| Crystal | Space group | Case | Method | Remark | V/N [A^3/atom] |
|---|---|---|---|---|---|
| trigonal LaScAl<sub>2</sub>O<sub>6</sub> | P-3m1, no. 164 | uniaxial strain ε = +1.5% along [11-20] | PET-OMat-S (machine-learned potential) | - | 12.2 |
| monoclinic PtPdGeSi | Pm, no. 6 | - | SevenNet-l3i5 (machine-learned potential) | - | 16.1 |
| tetragonal HfAgSi<sub>2</sub> | P4/nmm, no. 129 | - | MS0 | - | 16.4 |
| CoNi2Cu3Al6 | Pm | +3% biaxial strain in the (001) plane | DFT-PBEsol | - | 12.6 |
| orthorhombic BaTeBr | Immm, no. 71 | - | PET-OMAD-S (machine-learned potential) | - | 36.8 |
| Ta2Co3NiSi6 | R3m | at 9 GPa | PET-OMAD-S (machine-learned potential) | - | 13.1 |
| trigonal ordered Mg<sub>0.5</sub>Hg<sub>0.25</sub>Cd<sub>0.25</sub>Te | P3m1, no. 156 | - | mBEEF | - | 34.4 |
| rhombohedral GeAs<sub>2</sub>Te<sub>4</sub> | R-3m, no. 166 | (0001) plane strained biaxially by +0.5% | r2SCAN+rVV10 | - | 27.9 |
| cubic WZn<sub>12</sub> | Im-3, no. 204 | - | PET-OMat-S (machine-learned potential) | - | 15.9 |
| trigonal ordered Hf<sub>0.5</sub>Zr<sub>1.5</sub>SnAs | P3m1, no. 156 | - | r2SCAN-L | - | 22.4 |
| tetragonal ordered Hf<sub>0.5</sub>Ti<sub>0.5</sub>O<sub>2</sub> | I-4m2, no. 119 | - | DFT-r2SCAN | doubtful: two programs disagree under PBEsol | 12.6 |
| cubic Ca<sub>3</sub>CdO | Pm-3m, no. 221 | - | DFT-HSE06 | - | 23.5 |
| tetragonal V<sub>7</sub>Cr | I4/mmm, no. 139 | - | DFT-r2SCAN | - | 13.0 |
| fergusonite LuNbO<sub>4</sub> | C2/c, no. 15 | uniaxial strain ε = -2% along [010] | DFT-r2SCAN | - | 11.7 |
| tetragonal BaRuO<sub>4</sub> | I4<sub>1</sub>/a, no. 88 | - | SevenNet-0 (machine-learned potential) | not the ground state | 17.4 |
| orthorhombic Al<sub>4</sub>N<sub>2</sub>AsSb | Pmm2, no. 25 | - | PET-OMAD-S (machine-learned potential) | doubtful: it relaxed to a cell whose proportions differ from the given one's by over 8% | 16.6 |